Simulation summary

CdSr2Sb2 (Cmc2_1)
functional: HSE06
E_form: -0.98 eV atom⁻¹

ordered Mg0.125Zn0.875O (R3m), Ni replacing Zn (site 4 of 7), 1 in 21
functional: HSE06
remark: doubtful: it includes the strain energy of another functional's geometry
substitution energy: 0.72 eV

thortveitite-type Mn2As2O7 (110) surface, 15.7 Å film
functional: HSE12
remark: not the ground state
VBM depth below vacuum: 7.29 eV

Al2Co3Mg (110) surface (P4/mmm), 4.0 Å film
functional: r2SCAN
workfunction: 3.96 eV

BaSiTe3 (P-1)
functional: HSE06
calculated Eg: 1.79 eV

Cu2ZnAlSe4 (I-42m), Ga substituting for Al, 1 in 4
functional: HSE06
mean density of states in a window of roughly ±0.4 eV centred on EF: 0.408 states/eV per atom

BiInCuCo (Pmc2_1)
functional: HSE06
calculated Eg: 0.00 eV

ordered Sc0.25In0.5Ga0.25N (C2/m)
functional: HSE06
calculated minimum direct band gap: 2.416 eV